First-principles data

CuAuTl2O2 (C2/m, No. 12) by PBE+U+D4 (remark: doubtful: it relaxed to a cell whose proportions differ from the given one's by over 8%) → lowest ω_opt(Γ) (< 0 if imaginary) 40.62 cm-1